First-principles data

crystal & symmetry & system & functional & remark & result \\
\hline
Al$_{3}$Ni$_{2}$ & P-3m1 & vanadium substitutional on Al, energetically preferred site among the inequivalent ones & PBEsol on r2SCAN geometries & not checked against measurements & solution energy (against bulk V and bulk Al) 1.69 eV \\
nickel monoaluminide (NiAl) & Pm-3m & iodine trapped by the nickel vacancy, I coordination: 8 Al + 6 Ni, incl. E$_{f}$ of the Ni vacancy, μ_I from I2(g), μ_Ni from elemental Ni & r2SCAN+rVV10 on rescaled r2SCAN geometries & not checked against measurements & solution energy (without zero-point energy) 6.63 eV; solution energy (with zero-point energy from r2SCAN) 6.65 eV \\
gold (Au) & Fm-3m & Li at a substitutional site (LiAu) & r2SCAN & not checked against measurements & solution energy (against bulk Li) -1.40 eV \\
W2C & P-31m & Bi on W's site, rich limits set by the pure elements or spontaneous vacancies, ignoring other compounds & r2SCAN & not checked against measurements & solution energy (W-rich, Bi from bulk Bi) 5.77 eV; solution energy (C-rich, Bi from bulk Bi) 5.73 eV \\
molybdenum disilicide (MoSi$_{2}$) & I4/mmm & La substitutional on Mo (LaMo) & optB86b-vdW on r2SCAN geometries & not checked against measurements; may not be converged with the cell's size & solution energy (against bulk La and bulk Mo) 6.27 eV \\
interstitially incorporated Li in amorphous HfO$_{2}$ & - & charge state +1, E$_{F}$ at midgap, averaged over the lowest-energy site of each cell & r2SCAN & not checked against measurements; a learned potential made the glass & solution energy (against bulk Li) -2.27 eV; solution energy (against a free Li atom) -3.85 eV \\
isolated Rh atom dissolved in compacted a-SiO$_{2}$ & - & charge state -1, E$_{F}$ at midgap, averaged over the lowest-energy site of each cell & HSE06 on r2SCAN geometries & not checked against measurements; the glass is a bond-switching model & solution energy (against a free Rh atom) 0.79 eV \\
Ni2Si & Pnma & Re on Si's site, rich limits set by the pure elements or spontaneous vacancies, ignoring other compounds & optB86b-vdW on r2SCAN geometries & not checked against measurements & solution energy (Ni-rich, Re from bulk Re) 1.63 eV; solution energy (Si-rich, Re from bulk Re) 3.24 eV \\
purple plague (AuAl$_{2}$) & Fm-3m & Mn substitutional on Al (MnAl) & PBEsol on r2SCAN geometries & not checked against measurements & solution energy (against bulk Mn and bulk Al) 1.39 eV \\
Al$_{3}$Ru$_{2}$ & I4/mmm & Ni substitutional on Ru (NiRu), element-rich limits at μ$_{i}$ = μ$_{i}$(pure element) or where a vacancy formation energy reaches zero, other compounds neglected & r2SCAN & not checked against measurements & solution energy (Ru-rich, Ni from bulk Ni) 0.42 eV; solution energy (Al-rich, Ni from bulk Ni) -1.50 eV \\
GeSe$_{2}$ (amorphous) & - & one triplet O2 molecule, lowest-energy site in one cell, centered 3.39 Å from the nearest atom of the pristine glass, shortest contact O–Se 3.38 Å & r2SCAN+rVV10 & not checked against measurements; a learned potential made the glass; the search can miss sites where the gas takes an electron or reacts & solution energy (from the free gas, negative if bound) -0.25 eV; zero-point correction to the solution energy 0.02 eV \\
titanium diboride (TiB$_{2}$) & P6/mmm & Mn substitutional on Ti (MnTi), element-rich limits at μ$_{i}$ = μ$_{i}$(pure element) or where a vacancy formation energy reaches zero, other compounds neglected & optB86b-vdW on r2SCAN geometries & not checked against measurements; may not be converged with the cell's size & solution energy (Ti-rich, Mn from bulk Mn) 3.12 eV; solution energy (B-rich, Mn from bulk Mn) -0.17 eV \\